Computed values

Q: What does PBEsol on HSE06 geometries give for a Co-for-Ti substitution in anatase TiO2 (space group I41/amd, #141) (charge -1, spin 2, about Cs symmetry, nucleus: Ti with 6 O at 1.87 to 2.00 Å, 3.78 Å from the atom with the most spin) (remark: not checked against measurements)?
A: The quadrupole coupling eQVzz/h of ⁴⁷Ti is -10.2 MHz.

Q: What does HSE06 give for interstitial O neighboring a Ti-for-Hf substitution in monoclinic HfO2 (charge -1, spin 1/2, about C1 symmetry, nucleus: Ti with 7 O at 1.86 to 2.52 Å, part of the defect, 3.61 Å from the atom with the most spin) (remark: not checked against measurements; this charge is never the stable one; the sign means little, as η is near 1)?
A: The quadrupole coupling eQVzz/h of ⁴⁷Ti is -26.9 MHz and the field-gradient asymmetry η is 0.96.

Task: estimate the DD-PBE0 on HSE06 geometries result for a Ti-for-B substitution in BN (space group F-43m, #216) (charge -1, spin 1, about Td symmetry, nucleus: Ti with 4 N at 1.89 Å, part of the defect and with the most spin) (remark: not checked against measurements).
Answer: quadrupole coupling eQVzz/h of ⁴⁷Ti 0.00 MHz

Q: What does PBEsol on HSE06 geometries give for Re on Ti's site in tetragonal SrTiO3 (space group I4/mcm) (charge 0, spin 3/2, about C4h symmetry, nucleus: Ti with 6 O at 1.93 to 1.96 Å, 3.92 Å from the atom with the most spin, mean of 6 alike) (remark: not checked against measurements; some of the distortion may be the host's own)?
A: The quadrupole coupling eQVzz/h of ⁴⁷Ti is -2.53 MHz.

Task: estimate the DD-PBE0 on HSE06 geometries result for a Zn-for-In substitution neighboring a Ti-for-In substitution in bixbyite In2O3 (charge +1, spin 1/2, on the In site with 6 O at a mean 2.19 Å and the In site with 6 O at a mean 2.19 Å, about C1 symmetry, nucleus: Ti with 6 O at 1.88 to 2.16 Å, part of the defect, 5.7 Å from the atom with the most spin) (remark: not checked against measurements; a lower, rearranged state exists).
Answer: quadrupole coupling eQVzz/h of ⁴⁷Ti -23.5 MHz

Task: estimate the r2SCAN on HSE06 geometries result for C on O's site next to Ti on Ga's site in beta-Ga2O3 (space group C2/m) (charge 0, spin 1/2, on the Ga site with 6 O at a mean 2.00 Å and the O site with 3 Ga at a mean 1.87 Å, about Cs symmetry, nucleus: Ti with 1 C at 1.91 Å and 5 O at 1.92 to 2.15 Å, part of the defect, 1.91 Å from the atom with the most spin) (remark: not checked against measurements; this charge is never the stable one).
Answer: quadrupole coupling eQVzz/h of ⁴⁷Ti -44.8 MHz

Q: What does HSE06 give for interstitial C neighboring a Ti-for-Si substitution in 4H-SiC (4H polytype, charge +1, spin 1/2, on the quasi-cubic site of Si, about Cs symmetry, nucleus: Ti with 6 C at 1.98 to 2.59 Å, part of the defect, 2.31 Å from the atom with the most spin) (remark: not checked against measurements; this charge is never the stable one)?
A: The quadrupole coupling eQVzz/h of ⁴⁷Ti is 55.7 MHz and the field-gradient asymmetry η is 0.67.

Task: estimate the DD-PBE0 on HSE06 geometries result for a Si monovacancy neighboring a Ti-for-Hf substitution in HfSiO4 (space group I41/amd, #141) (charge -3, spin 1/2, about Cs symmetry, nucleus: Ti with 6 O at 1.75 to 2.39 Å, part of the defect, 3.73 Å from the atom with the most spin) (remark: not checked against measurements).
Answer: quadrupole coupling eQVzz/h of ⁴⁷Ti -22.7 MHz

Q: What does DD-PBE0 on HSE06 geometries give for interstitial Ti in Ge (at the measured lattice, charge +1, spin 3/2, about Td symmetry, nucleus: Ti with 10 Ge at 2.57 to 2.88 Å, part of the defect and with the most spin) (remark: not checked against measurements)?
A: The quadrupole coupling eQVzz/h of ⁴⁷Ti is 0.00 MHz.